When Cs4Mn3(AsF6)F9 (P4/nmm) is calculated with r2SCAN+U, the shear modulus is 15 GPa and the Young's modulus is 37 GPa.

We ran r2SCAN on Mn<sub>2</sub>Si<sub>3</sub>O<sub>8</sub> (P-4, tetragonal) and found that its shear modulus is 30 GPa and its Young's modulus is 75 GPa.

When MgPo (P6<sub>3</sub>mc, hexagonal) is calculated with r2SCAN, the shear modulus is 11 GPa and the Young's modulus is 30 GPa.

We ran r2SCAN+rVV10 on Fr<sub>2</sub>SrCaBi<sub>2</sub> (Pmc2<sub>1</sub>, orthorhombic) and found that its shear modulus is 12 GPa and its Young's modulus is 30.3 GPa.

When BiCrO<sub>3</sub> (R3c, rhombohedral) is calculated with r2SCAN, the shear modulus is 76 GPa and the Young's modulus is 193 GPa.

We ran r2SCAN on Hf<sub>2</sub>Mn<sub>3</sub>Si (P6<sub>3</sub>/mmc, hexagonal) and found that its shear modulus is 104 GPa and its Young's modulus is 238 GPa.

When Ga<sub>2</sub>Te<sub>5</sub> (I4/m, tetragonal) is calculated with r2SCAN+rVV10, the shear modulus is 21 GPa and the Young's modulus is 49 GPa.

When MgV<sub>3</sub>N<sub>4</sub> (P6<sub>3</sub>/mmc, hexagonal) is calculated with r2SCAN, the shear modulus is 211 GPa and the Young's modulus is 509 GPa.

When CuZnGaS3 (C222) is calculated with r2SCAN, the shear modulus is 38 GPa and the Young's modulus is 99 GPa.

We ran r2SCAN+rVV10 on HgCo<sub>4</sub>Te<sub>4</sub> (I4/mmm, tetragonal) and found that its shear modulus is 18 GPa and its Young's modulus is 44 GPa.

When La<sub>5</sub>Al<sub>12</sub> (I-4m2, tetragonal) is calculated with r2SCAN, the shear modulus is 45 GPa and the Young's modulus is 110 GPa.

We ran r2SCAN+rVV10 on ScZrS<sub>2</sub> (P6<sub>3</sub>/mmc, hexagonal) and found that its shear modulus is 89 GPa and its Young's modulus is 217 GPa.